Simulation summary

According to r2SCAN+rVV10, a neutral vacancy on the oxygen sublattice (VO) in bismuth iron oxide BiFeO (P2/c) has a total magnetic moment change ΔM upon vacancy formation of 0.42 Bohr magnetons.
At the rev-vdW-DF2 level, the platinum gallium sulfide Pt11GaS24 (R-3) shows a heat of formation of -0.42 eV per atom.